{"formula": "BiSc₄Te₃", "sg": "I4/mmm, tetragonal", "xc": "r2SCAN+rVV10", "formation energy from the elements [eV/atom]": -1.2}
{"formula": "Fe7Si4O16", "sg": "P21/c", "xc": "r2SCAN+U", "bulk modulus B0 [GPa]": 137}
{"formula": "Ra2CoSi2O7", "sg": "C2/c", "xc": "r2SCAN+U", "volume per atom [Å³ per atom]": 16}
{"formula": "Ca₂BeN₂", "sg": "I4/mmm, tetragonal", "xc": "AFQMC on cohesion (with the RPA's size correction)", "AFQMC cohesive energy [eV/atom]": 4.44, "fraction of the cohesive energy due to electron correlation [%]": 39.6}
{"formula": "Sr₃Zn₂P₄", "sg": "C2/m, monoclinic", "xc": "LAK", "formation energy from the elements [eV/atom]": -1.0}
{"formula": "Y₃CuSiS₇(101̄0) surface", "sg": "P6₃, hexagonal", "xc": "r2SCAN", "specific surface energy [J m-2]": 0.7}
{"formula": "HfNi5", "sg": "F-43m", "xc": "r2SCAN", "remark": "not an altermagnet", "maximum spin polarization of the current over all directions [%]": 0.00, "maximal altermagnetic spin-splitting energy [eV]": 0.00, "avg. altermagnetic splitting ΔE_avg [eV]": 0.000}
{"formula": "LiSi2N3", "sg": "Cmc21", "xc": "r2SCAN+rVV10", "formation energy from the elements [eV/atom]": -1.4}